The (001) surface of monoclinic KSbS2 in C2/c (5.8 Å thick film) was studied in DFT-LDA, where its electron affinity equals 3.94 eV.
Within GGA-PBEsol, the (001) surface of cubic TlCl in Fm-3m (16.3 Å thick film) is found to have an electron affinity of 2.97 eV.
A (110) film of GaAs (about 8 Å thick, with P for the outermost As) was studied in GGA-PBE, where its electron affinity equals 4.06 eV.
Within DFT-LDA, a 2D slab of monoclinic As2Se3 in C2/m (2L) is found to have an electron affinity of 4.72 eV.
A 2D slab of AlP was studied in SCAN, where its electron affinity equals 2.78 eV.
Within GGA-PBE, a 2D slab of GaS is found to have an electron affinity of 3.94 eV.
The (11-20) surface of wurtzite GaP in P6_3mc (7.6 Å thick film) was studied in GGA-PBEsol, where its electron affinity equals 3.76 eV. When GaP (cubic, F-43m) is measured, the electron affinity is 4 eV.
Within r²SCAN, the (110) surface of stishovite (SiO2) in P42/mnm (5.9 Å film) is found to have an electron affinity of 3.41 eV. Measurements on SiO2 (amorphous) find an electron affinity of 0.9 eV (300 K, approximate).